Computed values

We ran PET-OMat-S (machine-learned potential) on Pt4Ni2Ge3 (Amm2) (uniaxial strain ∥ [001]: +0.5%) (remark: doubtful: it relaxed to a cell whose proportions differ from the given one's by over 8%) and found that its energy difference ΔE with respect to the unstrained lattice is 0.049 meV per atom and its uniaxial stress σ (positive in tension) is 0.256 GPa.